First-principles data

[HSE06 on r2SCAN geometries] amorphous InGaZnO4, O atom (neighbours Ga at 1.90 Å (which has 4 O), Zn at 1.92 Å (4 O), Zn at 1.96 Å (4 O), In at 2.62 Å (5 O); 2.5 Å from the defect) at interstitial H (charge -1; as H on metal; nearest metals Zn at 1.7 Å, Ga at 1.7 Å, Zn at 2.7 Å, Ga at 3.2 Å and Ga at 3.2 Å) (remark: such values missed their lab check; a learned potential made the glass; usually not the lowest form at this charge; the sign means little, as η is near 1): ¹⁷O C_Q = -2.77 MHz, η (EFG) = 0.99
[RPBE-D3//r2SCAN+rVV10] InBr₃ adsorbed on hydroxylated α-cristobalite SiO₂(101) with 4.9 single Si–OH groups per nm², non-dissociative adsorption, θ = 0.61 nm⁻² (remark: the same calculation in r2SCAN+rVV10 missed its lab check; counts from the monomer, though the vapour can be largely dimers): binding energy to the surface (negative if bound) = -0.95 eV
[rev-vdW-DF2//r2SCAN+rVV10] pristine Ru(0001), reaction C4H11OSi* + H2O → SiMe3(OMe) + OH* at a full inhibitor layer of methoxytrimethylsilane (bound by SiMe3(OMe) → SiC4H11O* + ½ H2; 2.5 per nm²), supercell area of 1.57 nm² (remark: r2SCAN+rVV10 missed its lab check on layers' densities and losses; includes a rearrangement of the surface; some of the layer's molecules broke further as it was packed): activation energy from the adsorbed state = 0.87 eV
[r2SCAN] Mo (Im3̄m, No. 229) (remark: not checked against measurements): Mo Frenkel pair formation energy for well-separated defects = 10.85 eV
[PBEsol] bixbyite In₂O₃ (Ia3̄, No. 206), interstitial Au atom (Auᵢ), in the energetically most favorable arrangement on its migration route (remark: not checked against measurements): relaxation volume (charge state +1, electron reservoir at the VBM) = 18.6 Å³, relaxation volume of the defect with charge +1, electron chemical potential at the CBM = 23.9 Å³
[PBEsol] hydroxylated (1̄11) face of monoclinic-phase HfO₂ with singly coordinated OH at 2.3 nm⁻² and bridging OH at 2.3 nm⁻², band of the bend of OH bonded to two Hf (mixed with the Hf-O stretch of OH bonded to two Hf; the 5th highest in wavenumber of 5 such; one mode per cell) at the reacting site after the step O-HfCl3* + H2O → O-HfCl2(OH)* + HCl (earlier: HfCl4 binds at O-H and loses Cl as HCl), simulation cell of 1.3 nm² (remark: not checked against measurements; the product may have lower forms; rough, from few k-points): total in-plane IR intensity per cell (both components added) = 120 km/mol
[HSE06 ΔSCF on r2SCAN+rVV10 geometries] bare Si(100), with buckled dimers (p(2×2)), Si atom (in H8NSi3; bonded to 3 H and N; Si-N 1.70 Å) of reacted trisilylamine (split into H8NSi3 (on Si) and H (on Si)), coverage 0.85 per nm² (remark: not checked against measurements; other products may be lower): Si 2p3/2 core-level shift with respect to gaseous SiH₃(NSi₂H₆) (its Si bound to 3 H and N) = -0.46 eV
[r2SCAN] Al₇BN₈ (Cm, No. 8), H on the N site (H_N), ordered alloy, substitution at a 2a site surrounded by 1 boron and 3 aluminum atoms, on average 1.83 Å away: d_min(H–B), q = 0 = 1.21 Å, H off-site displacement, q = 0 = 0.73 Å, d_min(H–B), q = -1 = 1.21 Å, H off-site displacement, q = -1 = 0.75 Å, d_min(H–B), q = -2 = 1.21 Å, H off-site displacement, q = -2 = 0.78 Å
[r2SCAN-D4/SMD//B3LYP-D4 with no outer waters] reaction [SnF(OH)₄(H₂O)]⁻ (octahedral, singlet) → [SnF(OH)₄]⁻ (trigonal bipyramidal, singlet) in water, liquid water as the balancing species (remark: not checked against measurements): standard Gibbs free energy change at 25 °C = 0.7 kJ mol⁻¹
[RPBE//rev-vdW-DF2] H adsorbed on the Rh(111) surface with 2.5 preadsorbed EtCp ligands per nm², A = 1.57 nm² (remark: the same calculation in rev-vdW-DF2 missed its lab check on clean surfaces): E_form (ref. H₂(g)) = -0.22 eV